Within r²SCAN, an O atom (bonded to 1 In, 1 Ga and 2 Zn; 2.82 Å from the defect) at an O vacancy with one H 2.1 Å away (charge -1; as H on metal; the missing O was bonded to 1 Ga and 2 Zn; the metals nearest to the vacant site are Ga at 1.5 Å, Zn at 1.6 Å, Zn at 1.9 Å, Ga at 3.3 Å and Zn at 3.4 Å) in amorphous mixed oxide of indium, gallium and zinc in the atomic proportions 1:1:4 (remark: not checked against measurements; a learned potential made the glass; it may ionize in a larger cell; metals trap two of the electrons, and in HSE06 such forms are almost never as stable as charge +1; without the cell's charged background, about 0.2 eV higher per unit of positive charge; with the core hole its sign may differ) is found to have an initial-state O 1s binding-energy shift (relative to its element's mean in the defect-free film) of 0.50 eV and an initial-state O 1s binding-energy shift (relative to the same atom without the defect) of -0.24 eV. Within HSE, In_i point defect near the interface of a-Al2O3 on a-InGa3Zn2O8 (a-InGa3Zn2O8, 1.7 Å from interface 1, bonding 5 O (charge +3) / 3 O + 1 Zn (charge +1)) (remark: one site in one model; one charge is only metastable; the glass itself may hold the carrier; includes a wider rearrangement of the stack; not converged with the cell's size; this method missed its lab check) is found to have a transition level above valence band of amorphous InGa3Zn2O8 (+3/+2) of 3.45 eV, a transition level below conduction band of amorphous InGa3Zn2O8 (+3/+2) of -0.59 eV, a transition level above valence band of amorphous Al2O3 (+3/+2) of 3.20 eV and a transition level below conduction band of amorphous Al2O3 (+3/+2) of 2.24 eV. Within HISS + one-dimensional multiphonon theory with HSE06 coupling, a magnesium–fluorine defect pair (Mg_Si–F_O) in quartz (silicon(IV) oxide) (P3221, trigonal) (spin-polarized, total moment 0 μB at charge state +1 and 1 μB at charge state 0) (remark: it has rearranged away from the named sites; a lower electronic state was found; one vibration describes it poorly; from an extrapolated curve; other routes probably dominate; such values missed their lab check badly, and real capture can be far faster) is found to have a direct multiphonon capture cross-section at 300 K (electron capture at charge +1) of 1.1e-14 cm². Within HSE, an N-vacancy–2H complex near the interface of a Si2N2O overlayer on Si(001) (located in Si, interface 1 at a distance of 0.2 Å) (remark: one site in one model; a metastable level; the passivant doesn't stay bonded at the defect; the defect moves or rebonds away from this site; this method missed its lab check) is found to have a transition level above valence band of Si (+3/+2) of 0.05 eV. the reaction Mo(CH2CHCH2)Cp(CO)2* → Mo(CH2CHCH2)Cp(CO)* + CO* on Mo(321) precovered with 1.8 (Cp) per nm² (slab area 1.67 × 10⁻¹⁴ cm² per cell) was studied in r2SCAN+rVV10//rev-vdW-DF2 (remark: the same calculation in rev-vdW-DF2 missed its lab check on clean surfaces' barriers; the clean surface was searched harder than the layer), where its energy of the transition state less that on the clean surface, both relative to the gas equals 0.46 eV. A Ga atom (bonded to 4 O; 3.94 Å from the defect) at an O vacancy (charge 0; the missing O was bonded to 2 Ga and 1 Zn; nearest metals Ga at 1.4 Å, Ga at 1.7 Å, Zn at 2.1 Å, Ga at 3.5 Å and Ga at 3.8 Å) in Ga-Zn-O in the amorphous phase (Ga:Zn at. ratio 2:1) was studied in r²SCAN (remark: not checked against measurements; a learned potential made the glass; with the core hole its sign may differ), where its initial-state Ga 1s binding-energy shift (relative to its element's mean in the defect-free film) equals 0.25 eV and its initial-state Ga 1s binding-energy shift (relative to the same atom without the defect) equals 0.06 eV. Within HISS, Ca on Al's site next to a vacancy of Al in wurtzite AlN (P63mc) (net spin 2 μB at charge -2 and 1 μB at charge -3, in a metastable form at charge -2) (remark: the pair isn't bound at some charges; from an extrapolated curve; such barriers missed their lab check, and real ones can be far lower) is found to have a classical capture barrier from the configuration-coordinate curves (electron capture at charge -2) of 1.95 eV and a classical capture barrier from the configuration-coordinate curves (hole capture at charge -3) of 1.75 eV. Within HSE, lithium at the aluminum position (Li_Al) in Al3 N4 Y1 (Cm, monoclinic) (ordered-alloy cell, site 2a, N coordination number 4, mean interatomic distance to these N atoms 1.95 Å) (remark: the host's gap may be too narrow) is found to have a transition level above valence band (0/-2) of 1.66 eV and a transition level below conduction band (0/-2) of 2.07 eV. the reaction SiH3N(CH3)2* → SiH2N(CH3)2* + H* on Si-terminated IrSi(011) (axes b < a < c) precovered with 2.5 CH2CHCH2 per nm² (slab area 1.57 × 10⁻¹⁴ cm² per cell) was studied in r2SCAN+rVV10//rev-vdW-DF2 (remark: the same calculation in rev-vdW-DF2 missed its lab check on clean surfaces' barriers; the layer rearranges into a higher form than its reference, and a lower one may exist; it may split as it lands), where its activation barrier from the adsorbed reactant equals 0.15 eV. zinc and molybdenum co-doped tetragonal-phase ZrO2 (P42/nmc), at 6.25% and 6.25% of cation sites, respectively (σ = 0, single SQS configuration, Zr28Zn2Mo2O64) was studied in HSE06 on r2SCAN+rVV10 geometries (remark: not checked against measurements; the tetragonal cell is distorted, and is tetragonal only on average), where its calculated band gap (counting any defect levels) equals 3.42 eV. the cleavage of adsorbed SiH4 to adsorbed SiH3 plus adsorbed H on Ru/Si-terminated CsCl-type RuSi(110) precovered to 3.1 PF3 per nm² (slab area 0.97 × 10⁻¹⁴ cm² per cell) was studied in harmonic transition-state theory on RPBE//rev-vdW-DF2, where its log10 of the forward rate constant in s⁻¹ (200 °C) equals 10.2, its log10 of the forward rate constant in s⁻¹ (300 °C) equals 10.7, its log10 of the forward rate constant in s⁻¹ (400 °C) equals 11.1, its log10 of the backward rate constant in s⁻¹ (300 °C, per site at unit coverages) equals 9.7 and its log10 of the reaction probability per collision from the gas (300 °C, if the layer doesn't block it) equals -1.7. Silver at the silicon position (Ag_Si) in titanium monosilicide (Pnma, orthorhombic) was studied in r²SCAN (remark: not checked against measurements), where its solution energy (against bulk Ag and bulk Si) equals 2.58 eV. Within r2SCAN+rVV10 with PBEsol's Born charges and ε∞, a Ruddlesden-Popper Sr5Ti4O13 supercell (2 f.u.) in which Ba replaces 4 of the Sr atoms (lowest arrangement found, stress-free, space group Fmm2, the ideal Ruddlesden-Popper cell's axes a ≤ b, single domain at 0 K and fixed strain) (remark: this method missed its lab check; functionals disagree on how polar it is; seems to include a switch that may be irreversible; the cell is polar, so this may be a frozen ferroelectric's response) is found to have a permittivity between fields of ±1 MV/cm (along b) of 210, a polarization induced by 1 MV/cm (along b, in the stiffer sense) of 8.89 μC/cm², an energy density stored at 1 MV/cm (along b, in the stiffer sense) of 3.66 J/cm³, a polarization induced by 1 MV/cm (along b, in the softer sense) of 28.08 μC/cm² and an energy density stored at 1 MV/cm (along b, in the softer sense) of 3.79 J/cm³. Within ωB97M-V//ωB97X-D3(BJ), the pre-reaction complex of the gas-phase protolysis AlCl2F + HCl → AlCl3 + HF (singlet state) (remark: not checked against measurements) is found to have an enthalpy at 298 K relative to the separated reactants of -41.0 kJ/mol. the gas-phase ligand-exchange TS for WO2Cl2 + SiF4 → WO2ClF + SiClF3 (on the singlet potential energy surface) was studied in ωB97X-D3(BJ), where its magnitude of the imaginary frequency equals 61 cm-1 and its total Hirshfeld charge on the first reactant's atoms equals 0.14 e. Within RPBE, H diffusion along the Ir(111)/β-Si3N4(0001) coincidence interface (near-coincidence 25:3 cell, rotated through 30°, Si3N4 layer under 3.2% and 3.2% in-plane strain) (remark: the same calculation in r2SCAN missed its lab check; an idealized interface; some host atoms leave their sites in the lowest form) is found to have a migration barrier of the interstitial H (along [-101]) of 1.26 eV and a migration barrier of the interstitial H (along [1-21]) of 1.26 eV.